Calculated properties

Task: estimate the r²SCAN result for LaPt2Ga (P63/mmc, hexagonal).
Answer: imaginary part of the interband dielectric function at 0.5 eV 78, imaginary part of the interband dielectric function at 0.75 eV 55, imaginary part of the interband dielectric function at 1 eV 30, imaginary part of the interband dielectric function at 1.25 eV 24, imaginary part of the interband dielectric function at 1.5 eV 13 and imaginary part of the interband dielectric function at 2 eV 9.2

Task: estimate the r²SCAN result for AuGeTe (Pca21, orthorhombic).
Answer: imaginary part of the interband dielectric function at 0.5 eV 59, imaginary part of the interband dielectric function at 0.75 eV 35, imaginary part of the interband dielectric function at 1 eV 16, imaginary part of the interband dielectric function at 1.25 eV 25, imaginary part of the interband dielectric function at 1.5 eV 33 and imaginary part of the interband dielectric function at 2 eV 26

Task: estimate the r²SCAN result for Sr4Ni3C5 (C2/m, monoclinic).
Answer: imaginary part of the interband dielectric function at 0.5 eV 11, imaginary part of the interband dielectric function at 0.75 eV 15, imaginary part of the interband dielectric function at 1 eV 15, imaginary part of the interband dielectric function at 1.25 eV 11, imaginary part of the interband dielectric function at 1.5 eV 10 and imaginary part of the interband dielectric function at 2 eV 8.0

Task: estimate the r²SCAN result for La2FeZnC (P4/mmm, tetragonal).
Answer: imaginary part of the interband dielectric function at 3 eV 8.4 and imaginary part of the interband dielectric function at 5 eV 6.3

Task: estimate the r²SCAN result for TbAl2 (Fd-3m).
Answer: imaginary part of the interband dielectric function at 0.5 eV 50, imaginary part of the interband dielectric function at 0.75 eV 36, imaginary part of the interband dielectric function at 1 eV 31, imaginary part of the interband dielectric function at 1.25 eV 26, imaginary part of the interband dielectric function at 1.5 eV 29 and imaginary part of the interband dielectric function at 2 eV 37

Q: What does r²SCAN give for Pd8AlGe2 (Immm, orthorhombic)?
A: The imaginary part of the interband dielectric function at 3 eV is 10 and the imaginary part of the interband dielectric function at 5 eV is 6.1.

Task: estimate the r²SCAN+rVV10 result for La8GeBi3Te4 (R-3m, rhombohedral).
Answer: imaginary part of the interband dielectric function at 0.5 eV 2.0, imaginary part of the interband dielectric function at 0.75 eV 1.1, imaginary part of the interband dielectric function at 1 eV 0.70, imaginary part of the interband dielectric function at 1.25 eV 1.4, imaginary part of the interband dielectric function at 1.5 eV 5.0 and imaginary part of the interband dielectric function at 2 eV 6.9

Q: What does r²SCAN give for TaNbWMo3 (P21/m)?
A: The imaginary part of the interband dielectric function at 3 eV is 20 and the imaginary part of the interband dielectric function at 5 eV is 21.

Q: What does r²SCAN give for Y3RhPt2In3 (P-62m, hexagonal)?
A: The imaginary part of the interband dielectric function at 3 eV is 11 and the imaginary part of the interband dielectric function at 5 eV is 8.6.

Q: What does r²SCAN give for Pd8SnAs2 (C2/m)?
A: The imaginary part of the interband dielectric function at 3 eV is 10 and the imaginary part of the interband dielectric function at 5 eV is 6.5.

Task: estimate the r²SCAN result for Mg2Zr2Ag (I4/mmm, tetragonal).
Answer: imaginary part of the interband dielectric function at 3 eV 12 and imaginary part of the interband dielectric function at 5 eV 5.9

Q: What does r²SCAN give for MoCo3Al2 (P4/mmm, tetragonal)?
A: The imaginary part of the interband dielectric function at 0.5 eV is 37, the imaginary part of the interband dielectric function at 0.75 eV is 38, the imaginary part of the interband dielectric function at 1 eV is 35, the imaginary part of the interband dielectric function at 1.25 eV is 26, the imaginary part of the interband dielectric function at 1.5 eV is 28 and the imaginary part of the interband dielectric function at 2 eV is 20.

Q: What does r²SCAN give for YPd2In (Fm-3m, cubic)?
A: The imaginary part of the interband dielectric function at 0.5 eV is 65, the imaginary part of the interband dielectric function at 0.75 eV is 56, the imaginary part of the interband dielectric function at 1 eV is 30, the imaginary part of the interband dielectric function at 1.25 eV is 14, the imaginary part of the interband dielectric function at 1.5 eV is 6.9 and the imaginary part of the interband dielectric function at 2 eV is 4.1.

Task: estimate the r²SCAN result for Ca7Sb3O2 (I4/mmm).
Answer: imaginary part of the interband dielectric function at 0.5 eV 13, imaginary part of the interband dielectric function at 0.75 eV 11, imaginary part of the interband dielectric function at 1 eV 6.8, imaginary part of the interband dielectric function at 1.25 eV 1.9, imaginary part of the interband dielectric function at 1.5 eV 0.81 and imaginary part of the interband dielectric function at 2 eV 0.49

Task: estimate the r²SCAN result for Ag15In4Al (P4/mmm).
Answer: imaginary part of the interband dielectric function at 3 eV 5.8 and imaginary part of the interband dielectric function at 5 eV 3.7

Q: What does r²SCAN give for La2Ni4GaAs3 (P-4m2, tetragonal)?
A: The imaginary part of the interband dielectric function at 0.5 eV is 48, the imaginary part of the interband dielectric function at 0.75 eV is 29, the imaginary part of the interband dielectric function at 1 eV is 19, the imaginary part of the interband dielectric function at 1.25 eV is 18, the imaginary part of the interband dielectric function at 1.5 eV is 16 and the imaginary part of the interband dielectric function at 2 eV is 14.

Task: estimate the r²SCAN result for HfZrCoRh (F-43m, cubic).
Answer: imaginary part of the interband dielectric function at 0.5 eV 79, imaginary part of the interband dielectric function at 0.75 eV 43, imaginary part of the interband dielectric function at 1 eV 30, imaginary part of the interband dielectric function at 1.25 eV 19, imaginary part of the interband dielectric function at 1.5 eV 14 and imaginary part of the interband dielectric function at 2 eV 18

Task: estimate the r²SCAN result for Ca3ZnIn (Cmcm, orthorhombic).
Answer: imaginary part of the interband dielectric function at 3 eV 5.7 and imaginary part of the interband dielectric function at 5 eV 3.9

Q: What does r²SCAN+rVV10 give for Ba3Ge2Bi2 (Immm, orthorhombic)?
A: The imaginary part of the interband dielectric function at 3 eV is 13 and the imaginary part of the interband dielectric function at 5 eV is 6.5.

Task: estimate the r²SCAN result for Mg3TiPt4 (Pmma, orthorhombic).
Answer: imaginary part of the interband dielectric function at 3 eV 13 and imaginary part of the interband dielectric function at 5 eV 7.3

Task: estimate the r²SCAN result for AgGa3Sn (P21/m, monoclinic).
Answer: imaginary part of the interband dielectric function at 0.5 eV 113, imaginary part of the interband dielectric function at 0.75 eV 97, imaginary part of the interband dielectric function at 1 eV 57, imaginary part of the interband dielectric function at 1.25 eV 52, imaginary part of the interband dielectric function at 1.5 eV 43 and imaginary part of the interband dielectric function at 2 eV 23

Task: estimate the r²SCAN result for Ba2Zn5In (Cmcm, orthorhombic).
Answer: imaginary part of the interband dielectric function at 3 eV 11 and imaginary part of the interband dielectric function at 5 eV 3.9

Task: estimate the r²SCAN result for Hf4RhZn3 (P4/mmm, tetragonal).
Answer: imaginary part of the interband dielectric function at 3 eV 13 and imaginary part of the interband dielectric function at 5 eV 9.6

Task: estimate the r²SCAN result for VCr2Ir5 (Immm, orthorhombic).
Answer: imaginary part of the interband dielectric function at 0.5 eV 67, imaginary part of the interband dielectric function at 0.75 eV 54, imaginary part of the interband dielectric function at 1 eV 55, imaginary part of the interband dielectric function at 1.25 eV 47, imaginary part of the interband dielectric function at 1.5 eV 44 and imaginary part of the interband dielectric function at 2 eV 40